Calculated properties

With r2SCAN+rVV10, we obtain for cubic lithium bromide (100) grown on orthorhombic HfGeTe$_{4}$(010) an interfacial work of separation of 0.197 J/m2, a d$_{min}$ (film–substrate) of 2.95 Å and an interfacial dipole shift of 0.304 eV.